Computed values

At the HSE06 level, the thallium barium vanadium oxide TlBaVO4 [Pnma] shows a calculated E_g of 4.69 eV.
According to HSE06, Zn2P2O7 [P-1] has a calculated E_g of 6.00 eV.
At the r²SCAN+U level, Mo7WHf8Li16O48 [P1] shows a calculated E_g of 2.84 eV.
At the HSE06+D3 level, AlLiP2Se6 [P-31c] shows a calculated E_g of 2.85 eV.
At the HSE06 level, SF7B [P2_13] shows a calculated E_g of 7.69 eV.
According to r²SCAN, KGeB3 [Cmcm] has a calculated E_g of 0.79 eV.
Experimentally, Ca2Nb2O7 (phase not stated) has a band gap of 4.3 eV (powder). At the HSE06 level, the calcium niobium oxide Ca2Nb2O7 [P2_1] shows a calculated E_g of 4.70 eV.
According to HSE06, Gd2Si2O7 [P-1] has a calculated E_g of 6.41 eV.
According to r²SCAN+rVV10, Li6MoNiAs4 [I222] has a calculated E_g of 0.27 eV.
At the LDA level, the lanthanum lead nitride La2PbN [P4/nmm] shows a calculated E_g of 0.00 eV.
At the HSE06 level, VCs2SbO6 [Pnma] shows a calculated E_g of 4.44 eV.
At the evGW0 level, ZnAlBiTe [R3m] shows a calculated E_g of 1.31 eV.
At the DD-r²SCANH with spin-orbit coupling level, In2TeSe4 [I4/m] shows a calculated E_g of 2.18 eV.
At the r²SCAN+rVV10 level, Ba2PdTiO5 [P4/mmm] shows a calculated E_g of 1.06 eV.
According to HSE06, BeAg2SiO4 [C222_1] has a calculated E_g of 2.70 eV.
At the HSE06 level, ReWCsSiN6 [I4_1/a] shows a calculated E_g of 2.01 eV.
According to HSE06, Hf3ScNi3TlTe8 [Pm] has a calculated E_g of 0.69 eV.
At the r²SCAN+U+rVV10 level, the nickel gallium aluminum oxide NiGaAlO4 [P4_122] shows a calculated E_g of 3.32 eV.
At the DD-r²SCANH level, the terbium indium fluoride TbInF4 [Cm] (remark: 4f levels left out) shows a calculated E_g of 4.50 eV.
According to HSE06, KYMg4Se4S2 [P-3m1] has a calculated E_g of 2.90 eV.
According to HSE06, the cesium indium bismuth antimonide CsInBi2Sb2 [Pnma] has a calculated E_g of 0.45 eV.
According to r²SCANh, the bismuth zinc oxide Bi2ZnO4 [P4/ncc] has a calculated E_g of 3.33 eV.
According to HSE06, the calcium cadmium selenide CaCdSe2 [R-3m] has a calculated E_g of 2.60 eV.
At the HSE06 level, the cesium gallium phosphide CsGaP [Immm] shows a calculated E_g of 0.44 eV.